{"formula": "h-BN", "sg": "P63/mmc", "case": "O on N's site next to O on N's site, at the measured lattice, charge 0", "xc": "r2SCAN", "Bader atomic charge at a single B site (distance to defect centre: 1.6 Å) [e]": 1.54, "Bader atomic charge at a single B site (distance to defect centre: 1.7 Å) [e]": 2.27, "Bader atomic charge at a single B site (distance to defect centre: 1.9 Å) [e]": 2.27, "Bader atomic charge at a single N site (distance to defect centre: 2.1 Å) [e]": -2.22, "Bader atomic charge at a single N site (distance to defect centre: 2.4 Å) [e]": -2.20, "Bader atomic charge at a single B site (distance to defect centre: 2.4 Å) [e]": 2.27}